{"formula": "O at an interstitial site near the interface between (11-20)-oriented 4H-SiC and its SiO2 overlayer", "case": "1.7 Å into the 4H-SiC from interface 2, bonded to 3 Si at charge +2, bonded to 1 C + 1 Si at charge -2", "xc": "r2SCAN meta-GGA", "remark": "one site in one model; shallow levels aren't counted; includes a wider rearrangement of the stack; the defect moves or rebonds away from this site", "stable charge with the Fermi level at the VBM of 4H-SiC [e]": 2, "stable charge with the Fermi level at the CBM of 4H-SiC [e]": -2}